Simulation summary

## Sn3ZnO4 (space group Amm2)
MACE-MPA-0+D3(BJ) (machine-learned potential) results
bulk modulus: 39 GPa

## BaFeAsO6 (space group P312)
DFT (PBEsol) results
remark: not the ground state
bulk modulus: 111 GPa

## TaAuZn2 (space group Fm-3m)
hybrid DFT (HSE06) results
bulk modulus: 148 GPa

## Ca2ZnO3 (space group Cc)
DFT (PBEsol) results
bulk modulus: 95 GPa

## Sc6Bi4SeS (space group C2/m)
SevenNet-l3i5 (machine-learned potential) results
bulk modulus: 66 GPa

## Li2BaGeO4 (space group I-42m)
rigid-ion Morse (force field) results
bulk modulus: 76 GPa

## NaBO2 (space group I-42d)
MACE-MPA-0 (machine-learned potential) results
bulk modulus: 153 GPa

## Ti3MoCuNi (space group I4/mmm)
EAM (force field) results
bulk modulus: 132 GPa

## La2SeSHF (space group P-6m2), 2 + 2 superlattice
SevenNet-l3i5 (machine-learned potential) results
bulk modulus: 75 GPa

## Ca2PdPtH8 (space group C2/m)
DFT (PBEsol) results
bulk modulus: 48 GPa

## AgCu (space group P4/nmm)
DFT (PBEsol) results
bulk modulus: 136 GPa

## PtCu2Al (space group P4/mmm)
DFT (LDA) results
bulk modulus: 204 GPa

## NaTl2TaO4 (space group Cm)
DFT (PBEsol) results
bulk modulus: 30 GPa

## Sn2HfS3Se3 (space group P3m1)
rVV10 results
bulk modulus: 35 GPa

## Ti2RhC (space group P63/mmc)
MACE-MPA-0 (machine-learned potential) results
bulk modulus: 180 GPa

## Co2Pt2IrAl (space group P4mm)
hybrid DFT (HSE06) results
bulk modulus: 193 GPa

## SiSn (space group Pnnm)
PET-OMAD-S (machine-learned potential) results
bulk modulus: 58 GPa

## TaZr2Si3C6 (space group P3m1)
PET-MAD-S 1.6 (machine-learned potential) results
bulk modulus: 179 GPa

## Ag3Ga (space group P-6m2)
DFT (r2SCAN) results
bulk modulus: 98 GPa

## Cu3AsSe4 (space group P-43m)
DFT (PBEsol) results
bulk modulus: 73 GPa

## Sr2ScO3Cl (space group P4/nmm)
SevenNet-l3i5+D3(BJ) (machine-learned potential) results
bulk modulus: 80 GPa

## Zr2Ti2SiGe (space group Imma)
hybrid DFT (HSE06) results
bulk modulus: 141 GPa

## MgK2ZnH4F2 (space group I4/mmm)
PET-MAD-S 1.6 (machine-learned potential) results
bulk modulus: 45 GPa

## LaInS2 (space group R-3m)
DFT (PBEsol) results
bulk modulus: 44 GPa